First-principles data

We ran TASK on r2SCAN geometries on substitutionally Nb-doped MgZnO2 (Pmc21, 6.25% of Mg sites, 1.3×10²¹ cm⁻³) (ordered alloy, neutral dopants in a periodic supercell, undoped r2SCAN lattice parameters, without SOC) (remark: the same calculation in HSE06 missed its lab check) and found that its optical mass for E ∥ a in the rigid-band model of the undoped crystal at matched electron density is 0.502 m_e, its m_opt,b of the pristine host under rigid-band electron doping to the same carrier concentration is 0.531 m_e and its free-carrier optical mass for light polarised along c (rigid-band host, equal electron concentration) is 0.513 m_e.
When zb-AlN:Sr,Ti with Sr on 8.33% and Ti on 8.33% of cation sites (fully relaxed Al40Sr4Ti4N48 supercell, one special quasi-random structure) is calculated with DFT-LDA (remark: not checked against measurements), the a-axis lattice parameter is 4.443 Å.
When the reaction Co(CO)4(g) + SiH3N(CH3)2(g) → CoSi(s) + CH3NCH2(g) + 4 CO(g) + 2 H2(g) is calculated with RPBE//rev-vdW-DF2 (remark: this method missed its lab check, putting depositions too far uphill), the electronic energy change of the reaction, ΔE is 2.28 eV, the Δ_rG at 200 °C, p_i = 1 bar for every gas is -1.14 eV, the Δ_rG at 300 °C, p_i = 1 bar for every gas is -1.76 eV and the Δ_rG at 400 °C, p_i = 1 bar for every gas is -2.39 eV.
We ran rev-vdW-DF2 on the reaction Mo(N(CH3)2)4* → Mo(CH3NCH2)(N(CH3)2)3* + H* on Si-terminated tetragonal MoSi2(112) precovered with 6.1 Cl per nm² (1.65 nm² surface supercell) (remark: this method missed its lab check on clean surfaces' barriers; the surface itself rearranges; the layer rearranges into a higher form than its reference, and a lower one may exist; the search may have missed a lower arrangement of the layer; may include a further rebuilding of the surface; it binds differently on the clean surface) and found that its E_TS(covered) − E_TS(clean), both relative to the gas phase is 1.28 eV.
We ran HSE06 ΔSCF on r2SCAN geometries on a defect pair of a germanium-on-yttrium substitution and an interstitial hydrogen atom (Ge(Y)–H(i)) in C-type Y2O3 (charge +2, on the Y site with 6 O at 2.25 to 2.33 Å, atom: Ge with 4 O at 1.80 to 1.83 Å, part of the defect) (remark: such values missed their lab check) and found that its Ge 2p core-level shift with respect to Ge_Y in the +1 charge state is 0.29 eV.
We ran RPBE//r2SCAN+rVV10 on the reaction Al* + 3 F* + 2 N2H4(g) → Al vacancy + AlF3(N2H4)2(g) at a top Al atom (originally bonded to 3 O and 3 F) on fluorinated α-Al2O3 (0001) surface with an F coverage of 15.3 nm⁻² (surface unit cell of 1.37 nm²) (remark: not checked against measurements) and found that its ΔE_rxn per atom removed (overall reaction) is 0.33 eV.
When a defect pair of a lithium-on-aluminum substitution and a lithium-on-aluminum substitution (Li(Al)–Li(Al)) in AlN (charge -1, spin 1/2, about C1 symmetry, nucleus: N with 4 Al at 1.88 to 1.90 Å, 3.48 Å from the atom with the most spin) is calculated with HSE06 hybrid DFT (remark: the ground state is unsure), the ¹⁴N A-tensor eigenvalue of smallest magnitude is 3.59 MHz, the principal component of A(¹⁴N) with the second-largest magnitude is 3.61 MHz, the principal ¹⁴N hyperfine coupling constant of largest magnitude is 7.42 MHz and the core-polarization correction to the ¹⁴N Fermi-contact hyperfine coupling is -1.08 MHz.
We ran HSE06 hybrid DFT on Tc on Ga's site in zinc-blende GaP in F-43m (in its lowest form at each charge) (remark: not checked against measurements) and found that its (0/-1) charge transition level above the VBM at -1.5% hydrostatic volume change is 1.760 eV, its (0/-1) charge transition level above the VBM at +1.5% hydrostatic volume change is 1.757 eV, its (0/-1) transition level above the valence band maximum under -2% biaxial (001) in-plane strain, for the lowest-energy orientation is 1.621 eV, its (0/-1) transition level above the valence band maximum under +2% biaxial (001) in-plane strain, for the lowest-energy orientation is 1.548 eV and its (0/-1) charge transition level above the VBM at -1% strain under uniaxial stress along [110], most favorable defect orientation is 1.682 eV.
We ran r2SCAN meta-GGA on F-43m ZnSe containing 6.9×10²⁰ cm⁻³ of P_Se defects (3.12% of Se sites) (neutral dopants in a periodic supercell, undoped r2SCAN lattice parameters) (remark: not checked against measurements) and found that its (E_VBM − E_F)_SOC − (E_VBM − E_F)_noSOC for the rigid-band pristine host with the same number of holes is 0.086 eV.
We ran rev-vdW-DF2 on the band of the O-H stretch of weakly hydrogen-bonded OH bonded to Si (the higher in wavenumber of 2 such; 2 modes per cell) at the reacting site before the step Ge-O-H* + HfCl4 → Ge-O-HfCl3* + HCl (earlier: GeCl4 binds at O-H and loses Cl as HCl, then H2O replaces the grafted group's Cl with OH, releasing HCl (three times)) on Q³ α-cristobalite SiO2(101) surface (4.9 SiOH nm⁻²) (1.6 nm² supercell) (remark: not checked against measurements) and found that its I_IR per cell (E ⊥ surface) is 4.7 km/mol.
We ran HSE06 on r2SCAN geometries on a Zn atom (bonded to 4 O; 3.04 Å from the defect) at an O vacancy holding one H (charge -1; as H on metal; the missing O was bonded to 2 Ga and 1 Zn; nearest metals Ga at 1.7 Å, Ga at 2.0 Å, Zn at 2.2 Å, Ga at 3.6 Å and Ga at 3.6 Å) in amorphous gallium zinc oxide with an atomic Ga:Zn ratio of 1:1 (remark: such values missed their lab check; a learned potential made the glass; metals trap two of the electrons) and found that its ⁶⁷Zn C_Q is 30.3 MHz.
We ran r2SCAN ΔSCF on r2SCAN+rVV10 geometries on an F atom (in F2N; bonded to N; F-N 1.39 Å) of reacted NF3 (split into F2N (on N) and F (on Hf)) on aminated m-HfO2(001) (3.8 μ-NH2 nm⁻², 3.8 μ-OH nm⁻²) (surface concentration Γ = 0.95 nm⁻²) (remark: not checked against measurements; the surface is metastable, as it has a lower form; other products may be lower) and found that its initial-state component of the F 1s binding energy shift with respect to F bound to N in gaseous NF3 is -0.95 eV.
When tetragonal (P42/nmc) HfO2 with La on 6.25% of the cation sites and compensating vacancies on 1.56% of the O sites (clamped to the polar phase's (111) plane at +3% biaxial strain, in its own lowest orientation, one quasi-random Hf30La2O63 cell) is calculated with DFT (PBEsol) (remark: the same calculation in r2SCAN+rVV10 missed its lab check; the tetragonal cell is distorted, and is tetragonal only on average; linear only in small fields), the tr(ε^S)/3 (static, relative) is 33.0, the clamped static out-of-plane κ for a fourfold axis about 55° to the film normal is 23.5, the lowest principal static dielectric constant at constant strain is 21.0, the intermediate principal value of the clamped static dielectric tensor is 25.4 and the greatest principal value of the static relative permittivity tensor at zero strain change is 52.6.
When a defect pair of a boron-on-gallium substitution and an indium-on-gallium substitution (B(Ga)–In(Ga)) in GaN (charge +1, spin 1/2, about C1 symmetry, nucleus: Ga with 4 N at 1.93 to 1.95 Å, 1.93 Å from the atom with the most spin, the higher in isotropic coupling's size of 2 such) is calculated with r2SCAN on HSE06 geometries (remark: the isotropic part lacks core polarization; in a test radical the isotropic part was over 25% off the all-electron value), the Fermi contact term for ⁶⁹Ga is -101 MHz and the axial hyperfine coupling constant b of ⁶⁹Ga (with A∥ = a + 2b) is -0.46 MHz.
When Mn on Al's site at the Al core of the 30° Shockley partial in AlAs in F-43m (Burgers vector 1/6⟨112⟩, line along ⟨110⟩, glide plane (111), core structure: glide set, with its core atoms paired along the line, one defect per 16.1 Å of line) is calculated with r2SCAN meta-GGA (remark: not checked against measurements; includes the potential of a charged line, which depends on the cell), the Fermi level above the bulk VBM at which the defect at the core changes between charge states +1 and 0 is 0.99 eV and the Fermi level above the bulk VBM at which the defect at the core changes between charge states 0 and -1 is 1.22 eV.
We ran DFT-LDA on a monolayer of SiSe isostructural with SnS (zigzag-direction polar variant, lattice of the polar phase) (remark: not checked against measurements; the gap closes away from the polar form, so it's sensitive to the k-mesh; the gap closes, so it's sensitive to the k-mesh) and found that its total energy with respect to the polar structure is 43.84 meV per 4-atom cell.